Calculated properties

Compound  System  Functional  Remark  Result
V_O in a-In-Zn-O (In:Zn = 2:1)  168-atom sample no. 3, Fermi level at the conduction band minimum, against ½O2  HSE06 hybrid DFT  a learned potential made the glass; not checked against measurements  formation energy at the most stable site in charge state 0 2.05 eV
missing oxygen atom in amorphous In-Ga-Zn oxide with In, Ga and Zn in the atomic ratio 2:1:2  161-atom sample no. 3, Fermi level at the conduction band minimum, against ½O2  HSE06 (relaxed in HSE06)  a learned potential made the glass; not checked against measurements  formation energy at the most stable site in charge state +2 2.02 eV; formation energy at the most stable site in charge state 0 2.32 eV